{"formula": "CaMg2Rh", "sg": "#62", "case": "(010) surface, t_film = 11.7 Å", "xc": "optPBE-vdW", "remark": "doubtful: it includes the strain energy of another functional's geometry", "surface energy γ [J/m2]": 0.85}
{"formula": "ZrOsAs", "sg": "#189", "xc": "hybrid DFT (HSE06)", "density of states within about 0.2 eV of the Fermi energy [states/eV per atom]": 0.499}
{"formula": "SrCaS2O8", "sg": "#164", "case": "N on the O site (1-fold site), 1/24 substitution", "xc": "AM05", "remark": "doubtful: it includes the strain energy of another functional's geometry", "substitutional energy [eV]": 4.87}
{"formula": "A15 Nb3Ge", "xc": "DFT-LDA", "formation enthalpy [eV per atom]": -0.32}
{"formula": "CdGa2SiO6", "sg": "#164", "case": "neutral Ga-on-Si antisite, 40-atom cell, μi = μi(pure element)", "xc": "SevenNet-0 (machine-learned potential)", "defect formation enthalpy ΔHf [eV]": 1.48}
{"formula": "Mg3Pd2Ag3", "sg": "#189", "case": "Al on the Mg site, 1/9 substitution", "xc": "DFT (r2SCAN)", "density of states within about 0.4 eV of the Fermi energy [states/eV per atom]": 0.312}
{"formula": "ZrPd3Ge2", "sg": "#26", "case": "Al on the Ge site (next to 8 Pd and 1 Zr), 1/8 substitution", "xc": "DFT (PBEsol)", "substitutional energy [eV]": -0.48}
{"formula": "SrCa3Zn", "sg": "#8", "case": "(010) surface, t_film = 6.2 Å", "xc": "hybrid DFT (HSE06)", "density of states within about 0.2 eV of the Fermi energy [states/eV per atom]": 0.947}
{"formula": "BaYF5", "sg": "C2/c", "case": "La substituting for Y, 1 in 4", "xc": "hybrid DFT (HSE06)", "computed largest gap near EF [eV]": 9.611, "computed HOMO-LUMO gap [eV]": 9.611}
{"formula": "Y8As3Te4Se", "sg": "R-3m", "case": "Zr substituting for Y (next to 3 As and 3 Te), 1 in 16", "xc": "DFT (r2SCAN)", "unit cell dimension a [Å]": 8.364, "unit cell dimension c [Å]": 21.12, "average distance from the impurity site to the 6 nearest atoms [Å]": 2.946, "per-atom volume change ΔV/V0 [%]": -0.928}
{"formula": "Ti3VO8", "sg": "#71", "xc": "hybrid DFT (HSE06)", "total magnetic moment per atom [Bohr magnetons per atom]": 0.08}
{"formula": "KTlI2", "sg": "#166", "xc": "hybrid DFT (HSE06)", "computed largest gap near EF [eV]": 3.817, "computed HOMO-LUMO gap [eV]": 3.817}